At the a mean-field microkinetic model on r2SCAN+rVV10//rev-vdW-DF2 (worse than guessing on published processes) level, ruthenium growth on Ru(0001) by thermal ALD with sequential pulses of Ru(COD)(CO)3 and H2O (doses: 10 Pa for 2 s then 100 Pa for 10 s, with 5 s purges, cod: 1,5-cyclooctadiene) (remark: this model missed its lab check; the model has no sink for the precursor's carbon, so any that stays limits growth; no growth of Ru, with solid C favoured; that may be false, as this functional puts deposition too far uphill) shows a net Ru growth per cycle (100 °C) of 0.00 atoms/nm², a net Ru growth per cycle (200 °C) of 0.00 atoms/nm² and a net Ru growth per cycle (300 °C) of 0.00 atoms/nm².